{"compound": "Al₂MnSc₆", "space_group": "#189", "method": "r²SCAN", "plasma frequency [eV]": 2.43, "square root of the mean-square Fermi velocity [×10⁵ m/s]": 2.30, "electrical resistivity times electron MFP [×10⁻¹⁶ Ω m²]": 23.5, "smallest intraband plasma frequency [eV]": 1.32, "max. plasma freq. [eV]": 3.77, "ρ × λ (best axis) [×10⁻¹⁶ Ω m²]": 11.3}